At the HSE06 level, K2TlPaS4 (space group P2/m) shows a calculated least direct gap of 2.26 eV, a calculated band gap with spin-orbit coupling of 1.74 eV and a calculated least direct gap with spin-orbit coupling of 2.02 eV.
At the HSE06 level, monoclinic C18H14O4S3 (space group P21) shows a calculated least direct gap of 3.44 eV and a calculated band gap with spin-orbit coupling of 3.44 eV.
According to HSE06, Pb2Gd2O7 pyrochlore has a calculated least direct gap of 2.26 eV and a calculated band gap with spin-orbit coupling of 2.23 eV.
At the HSE06 level, KF3 (space group P212121) shows a calculated least direct gap of 4.36 eV and a calculated band gap with spin-orbit coupling of 4.36 eV.
According to HSE06, monoclinic C13H15Cl4NO4 (space group P21) has a calculated least direct gap of 4.65 eV and a calculated band gap with spin-orbit coupling of 4.61 eV.
At the HSE06 level, monoclinic LaAgGeTe3 (space group P21/m) shows a calculated least direct gap of 1.62 eV, a calculated band gap with spin-orbit coupling of 1.30 eV and a calculated least direct gap with spin-orbit coupling of 1.46 eV.
At the HSE06 level, Fr2KTaTe4 (space group I-42m) shows a calculated least direct gap of 2.11 eV, a calculated band gap with spin-orbit coupling of 1.95 eV and a calculated least direct gap with spin-orbit coupling of 1.95 eV.
According to HSE06, KC3O4N5 (space group P21/c) has a calculated least direct gap of 2.60 eV and a calculated band gap with spin-orbit coupling of 2.53 eV.
At the HSE06 level, C12H8Cu2N4S3 (space group P2/c) shows a calculated least direct gap of 2.47 eV and a calculated band gap with spin-orbit coupling of 2.47 eV.
According to HSE06, orthorhombic C8H20N2O2Sn (space group Aea2) has a calculated least direct gap of 4.88 eV, a calculated band gap with spin-orbit coupling of 4.60 eV and a calculated least direct gap with spin-orbit coupling of 4.87 eV.
At the GW (G0W0@r²SCAN) level, rhombohedral Na4CdP2 (space group R-3m) shows a calculated least direct gap of 2.12 eV, a quasiparticle weight at valence top of 0.73, a quasiparticle weight at conduction bottom of 0.78, a calculated band gap with spin-orbit coupling of 1.94 eV and a calculated least direct gap with spin-orbit coupling of 2.10 eV.
According to HSE06, BaCuSb (space group P63/mmc) has a calculated least direct gap of 0.61 eV and a calculated band gap with spin-orbit coupling of 0.00 eV.
According to r2SCAN, tetragonal Ag3Mg2F7 (space group I4/mmm) has a calculated least direct gap of 2.48 eV.
According to HSE06, cubic Cs2TlPCl6 (space group Fm-3m) has a calculated least direct gap of 1.44 eV, a calculated band gap with spin-orbit coupling of 1.02 eV and a calculated least direct gap with spin-orbit coupling of 1.02 eV.
According to HSE06, C13H11ClN2OPt (space group P-1) has a calculated least direct gap of 1.66 eV, a calculated band gap with spin-orbit coupling of 1.65 eV and a calculated least direct gap with spin-orbit coupling of 1.65 eV.
According to HSE06, K3MnF6 (space group P21/c) has a calculated least direct gap of 3.61 eV.